HSE06 ΔSCF on r2SCAN+rVV10 geometries run on (0001) surface of β-Si3N4 with 6.0 F/nm² and 6.0 NH/nm², C atom (in C4H10Al; bonded to 2 H, C and Al; one of 2 alike) of reacted AlEt3 (split into C4H10AlF (with F from the slab, on F) and C2H5 (on Si)), coverage 0.67 per nm² (remark: its lab check passed, but had no case like this; other products may be lower) finished: C 1s binding energy (referenced to the vacuum level of the adsorbate-free surface, calibrated to one measured line) = 288.63 eV